La2Co2BC3 (P1)
functional: HSE
calculated bandgap: 0.0 eV

Ni3GeSi2 (P21/m), neutral Ge-site vacancy, 24-atom supercell, elemental reference states
functional: MACE-MPA-0 (machine-learned potential)
formation energy: 0.9 eV

Nb2Mo3N5 (P-6m2)
functional: PBEsol+DMFT
maximum long-time d-shell magnetic moment in the paramagnetic phase: 0.121 Bohr magnetons
largest instantaneous d-shell magnetic moment: 1.690 Bohr magnetons

ScCu2Si (Cmcm), (001) surface, d_slab = 9.5 Å
functional: PET-MAD-S 1.6 (machine-learned potential)
γ_surf: 1.9 J m⁻²

TiNb2Ga4 (I4/mmm), Hf substituting for Ti, 1 in 4
functional: HSE12
DOS near EF (about ±0.4 eV): 0.227 states/eV per atom

SrZn2GeSi (I4mm), neutral Sr vacancy, 25-atom cell, from the pure elements
functional: SevenNet-l3i5 (machine-learned potential)
formation energy: 2.2 eV

Au4Ag3In2 (C2/m), (001) surface, d_slab = 8.4 Å
functional: HSE
calculated bandgap: 0.0 eV

Sc6Te3SeS2 (C2/m)
functional: HSE
DOS near EF (about ±0.4 eV): 0.342 states/eV per atom

RuFe2Al3 (P4/mmm), neutral Ru antisite on the Al site (8-fold site), calculated in a cell of 24 atoms
functional: HSE12s
DOS near EF (about ±0.4 eV): 0.287 states/eV per atom
DOS spin polarization near EF: -19.04 %
total magnetic moment per cell: 24.11 Bohr magnetons
highest spin magnetic moment among all atomic sites: 3.019 Bohr magnetons

Ti4Co5Ir3 (Pm)
functional: HSE
remark: doubtful: it relaxed to a cell whose proportions differ from the given one's by over 8%
ΔEf: -0.3 eV atom⁻¹

Pb3SnSe4 (Pmn21), Ge incorporated on the Pb sublattice (site 1 of 2), 1-in-12 replacement
functional: HSE
calculated largest gap near EF: 0.243 eV
calculated energy gap between occupied and unoccupied states: 0.243 eV

Rb2PbGe2Se4 (C2/m)
functional: PET-OMat-S (machine-learned potential)
bulk modulus B: 20 GPa

Sc6Rh5Ge (Immm), neutral Rh vacancy (site 3 of 3), 24-atom cell
functional: r²SCAN
DOS near EF (about ±0.4 eV): 0.510 states/eV per atom

CsAuS (Cmcm), (010) surface, d_slab = 8.4 Å
functional: r²SCAN
electron affinity: 1.9 eV

Fe8Al2Si (C2/m), (100) surface, d_slab = 10.0 Å
functional: HSE
net magnetization: 2.0 μB/atom

IrCuB (Fdd2), (010) surface, d_slab = 9.9 Å
functional: HSE
remark: doubtful: it includes the strain energy of another functional's geometry
γ_surf: 2.1 J m⁻²